Simulation summary

Compound  Symmetry  Case  Theory  Result
MgSnCoF6  P312  (11-20) surface, 8.0 Å film  DFT-HSE06  ionization energy 7.1 eV
Sc4Ag2ZnGa  R-3m  Mg substituting for Sc (next to 4 Ag, 3 Ga and 1 Zn), 1 in 16  HSE03  density of states within about 0.4 eV of the Fermi level 0.547 states/eV per atom